Calculated properties

At the PET-OMat-S (machine-learned potential) level, the neutral sulfur vacancy in a sheet of NbS$_2$ (niobium disulphide) (supercell of 36 atoms, under niobium-rich conditions) shows a defect formation enthalpy ΔH$_f$ of 0.50 eV.
At the DFT-PBE level, the neutral barium vacancy (site 1 of 2) in Ba$_3$TaTi$_2$O$_9$ [Cmmm] (vs. pure elements, 30 atoms/cell) (remark: doubtful: it includes the strain energy of another functional's geometry) shows a defect formation enthalpy ΔH$_f$ of 3.40 eV.
At the DFT-PBE level, a neutral Al-on-Cu antisite in PtCuAl3 [P3m1] (30-atom cell, from the pure elements) shows a defect formation enthalpy ΔH$_f$ of 1.29 eV.
At the DFT (LDA) level, the neutral niobium vacancy in Na$_2$TaNbO$_6$ [R$\bar{3}$] (vs. pure elements, 40 atoms/cell) (remark: doubtful: it includes the strain energy of another functional's geometry) shows a defect formation enthalpy ΔH$_f$ of 18.34 eV.
According to DFT-r2SCAN, the neutral oxygen vacancy (4-fold site) in Hf$_3$TiO$_8$ [I$\bar{4}$2m] (vs. pure elements, 24 atoms/cell) (remark: doubtful: it includes the strain energy of another functional's geometry) has a defect formation enthalpy ΔH$_f$ of 6.17 eV.
At the DFT-PBEsol level, the neutral vanadium vacancy in β-trilithium vanadate (vs. pure elements, 32 atoms/cell) shows a defect formation enthalpy ΔH$_f$ of 12.77 eV.
At the DFT-PBE level, the neutral cadmium vacancy in Cd$_3$ZnSSe$_3$ [R3m] (vs. pure elements, 32 atoms/cell) shows a defect formation enthalpy ΔH$_f$ of 3.36 eV.
At the DFT-PBE level, the neutral phosphorus vacancy (site 4 of 5) in Ta$_2$Nb$_4$AsP$_5$ [Cm] (vs. pure elements, 36 atoms/cell) shows a defect formation enthalpy ΔH$_f$ of 4.12 eV.
At the DFT-PBE level, the neutral fluorine vacancy in rutile magnesium difluoride (Mg-rich chemical potentials, 24 atoms per supercell, biaxial ε$_∥$ = +1.5% in (001)) shows a defect formation enthalpy ΔH$_f$ of 1.47 eV.
According to DFT-PBEsol, the neutral silicon vacancy in GeSiO$_4$ [P$\bar{4}$2$_1$m] (vs. pure elements, 24 atoms/cell) has a defect formation enthalpy ΔH$_f$ of 14.42 eV.
At the r2SCAN+rVV10 level, the neutral tin vacancy in SnGeO$_4$ [Cmmm] (vs. pure elements, 24 atoms/cell) (remark: doubtful: it includes the strain energy of another functional's geometry) shows a defect formation enthalpy ΔH$_f$ of 12.31 eV.
At the DFT-r2SCAN level, the neutral sulfur vacancy in Pt$_3$Bi$_2$S$_2$ [I2$_1$3] (vs. pure elements, 28 atoms/cell) (remark: doubtful: it includes the strain energy of another functional's geometry) shows a defect formation enthalpy ΔH$_f$ of 2.01 eV.
At the DFT-r2SCAN level, the neutral molybdenum vacancy in spinel disodium molybdate (vs. pure elements, 28 atoms/cell) shows a defect formation enthalpy ΔH$_f$ of 17.38 eV.
According to DFT-r2SCAN, the neutral tantalum vacancy in TaWMo [I4mm] (vs. pure elements, 27 atoms/cell) has a defect formation enthalpy ΔH$_f$ of 5.26 eV.
According to PET-OMat-S (machine-learned potential), the neutral silicon vacancy (next to 3 N and 1 O) in BaSi$_6$N$_8$O [Imm2] (vs. pure elements, 32 atoms/cell) has a defect formation enthalpy ΔH$_f$ of 11.07 eV.
According to vdW-DF-cx, the neutral tin vacancy (site 1 of 2) in Cu$_2$Cd$_3$Sn$_3$O$_8$ [C2] (vs. pure elements, 32 atoms/cell) (remark: doubtful: it includes the strain energy of another functional's geometry) has a defect formation enthalpy ΔH$_f$ of 1.27 eV.
At the DFT (LDA) level, a neutral nitrogen self-interstitial in rock-salt zirconium mononitride (supercell of 32 atoms, under nitrogen-rich conditions) (remark: doubtful: it includes the strain energy of another functional's geometry) shows a defect formation enthalpy ΔH$_f$ of 1.90 eV.
At the PET-OMat-S+D3(BJ) (machine-learned potential) level, the neutral tellurium vacancy (next to 3 Ga) in a sheet of InGaTe$_2$ (vs. pure elements, 36 atoms/cell) shows a defect formation enthalpy ΔH$_f$ of 2.57 eV.
At the SevenNet-0 (machine-learned potential) level, the neutral germanium vacancy (site 1 of 2) in Ge$_3$Si$_7$ [Imm2] (supercell of 30 atoms, under silicon-rich conditions) shows a defect formation enthalpy ΔH$_f$ of 2.42 eV.
At the r2SCAN+rVV10 level, neutral silicon on the germanium site (3-fold site) in Ge$_2$Si$_3$C$_3$Sn$_2$ [P3m1] (vs. pure elements, 30 atoms/cell) (remark: doubtful: it includes the strain energy of another functional's geometry) shows a defect formation enthalpy ΔH$_f$ of -0.18 eV.
At the MS2 level, the neutral tungsten vacancy in WSiC$_2$ [P6$_3$mc] (vs. pure elements, 32 atoms/cell) (remark: doubtful: it includes the strain energy of another functional's geometry) shows a defect formation enthalpy ΔH$_f$ of 2.10 eV.
At the DFT-r2SCAN level, the neutral tellurium vacancy (next to 6 Ge) in ScGe$_2$SbTe$_5$ [P3m1] (vs. pure elements, 36 atoms/cell) (remark: doubtful: it includes the strain energy of another functional's geometry) shows a defect formation enthalpy ΔH$_f$ of 2.61 eV.
At the PET-OMat-S (machine-learned potential) level, neutral sulfur on the selenium site in HgZn$_3$S$_3$Se [P3m1] (vs. pure elements, 32 atoms/cell) shows a defect formation enthalpy ΔH$_f$ of -0.19 eV.
According to MACE-MPA-0 (machine-learned potential), the neutral zinc vacancy (site 2 of 4) in MgZn$_4$O$_5$ [R3m] (vs. pure elements, 30 atoms/cell) has a defect formation enthalpy ΔH$_f$ of 4.80 eV.
According to PBE+D3(BJ), a neutral Br interstitial in GaSBr [Pmmn] (24-atom cell, from the pure elements) has a defect formation enthalpy ΔH$_f$ of 2.03 eV.
At the SevenNet-0 (machine-learned potential) level, the neutral oxygen interstitial in SnSi$_5$ [P2/m] (supercell of 24 atoms, under tin-rich conditions) shows a defect formation enthalpy ΔH$_f$ of -2.71 eV.
At the DFT-r2SCAN level, neutral carbon on the nitrogen site in Nb$_2$CN [Pmmn] (vs. pure elements, 32 atoms/cell) (remark: doubtful: it includes the strain energy of another functional's geometry) shows a defect formation enthalpy ΔH$_f$ of 0.91 eV.
According to MACE-MPA-0 (machine-learned potential), a neutral Ge-on-Be antisite (5-fold site) in CaBe2Ge2 [P4/nmm] (30-atom cell, from the pure elements) has a defect formation enthalpy ΔH$_f$ of 1.04 eV.
At the DFT-PBEsol level, the neutral boron vacancy in AlB2-type chromium diboride (supercell of 24 atoms, under boron-rich conditions) shows a defect formation enthalpy ΔH$_f$ of 0.06 eV.
According to DFT-PBEsol, the neutral indium vacancy (4-fold site) in InGaO$_3$ [Cm] (vs. pure elements, 30 atoms/cell) has a defect formation enthalpy ΔH$_f$ of 7.86 eV.
According to MS2, neutral niobium on the aluminum site (next to 8 Al, 3 Nb and 1 Ta) in TaNbAl$_6$ [C2/m] (vs. pure elements, 24 atoms/cell) (remark: doubtful: it includes the strain energy of another functional's geometry) has a defect formation enthalpy ΔH$_f$ of 1.78 eV.
At the DFT-r2SCAN level, a neutral hydrogen self-interstitial in CsRb$_3$H$_4$ [Pm$\bar{3}$m] (vs. pure elements, 32 atoms/cell) (remark: doubtful: it includes the strain energy of another functional's geometry) shows a defect formation enthalpy ΔH$_f$ of 1.19 eV.